Simulation summary

C2N2Nb3W [Pmm2] by r2SCAN => volume 11 A^3/atom